Simulation summary

[r2SCAN+rVV10] cubic Sr₂AgAs (Fm-3m): m_e* = 0.16 mₑ
[r2SCAN meta-GGA] Li2GeF6 (P42/mnm): m_e* = 0.86 mₑ
[r2SCAN meta-GGA] triclinic AgPtF₆ (P-1): m_e* = 13.00 mₑ
[r2SCAN meta-GGA] rhombohedral Na₄Pm₃PuS₈ (R-3m): m_e* = 8.10 mₑ
[r2SCAN meta-GGA] orthorhombic ZnTi₂O₂(PO₄)₂ (Fdd2): m_e* = 10.00 mₑ
[r2SCAN+U+rVV10] KCu2MoBr8 (P-1): m_e* = 6.20 mₑ
[r2SCAN meta-GGA] Ba6Sn2N (P21/c): m_e* = 0.34 mₑ
[r2SCAN meta-GGA] orthorhombic TlZnPdF₆ (Imma): m_e* = 8.00 mₑ
[r2SCAN+rVV10] orthorhombic SO₃ (Ama2): m_e* = 0.80 mₑ
[r2SCAN+rVV10] monoclinic Ba₂(H₂PO₃)₂(C₂O₄) (C2/c): m_e* = 4.80 mₑ
[r2SCAN+rVV10] orthorhombic SrErCuTe₃ (Cmcm): m_e* = 0.51 mₑ
[r2SCAN+rVV10] rhombohedral In₂GaPuBr₆ (R3): m_e* = 24.00 mₑ